Calculated properties

DFT-r2SCAN gives Ar at the Σ5 (001) twist GB in bcc Mo (0.99 nm² per solute atom) (remark: not checked against measurements) a surface binding energy of the solute relative to a substitutional site in bulk Mo, negative for binding, for the site inherited from the cleaved boundary of -8.26 eV.
DFT-r2SCAN gives indium at the coincidence-lattice interface between Mo(110) and the Si-terminated (111) face of cubic 3C-SiC (1 solute per 0.84 nm², 6:5 surface unit cell match, twist angle 19.5°, SiC strain 2.3% and 0.2%) (remark: not checked against measurements; an idealized interface, with no sites tried inside the SiC; includes a transfer of charge that parted faces wouldn't have) a solute free-surface segregation energy, SiC fracture surface vs bulk Mo substitutional site (negative if favourable) of -2.23 eV.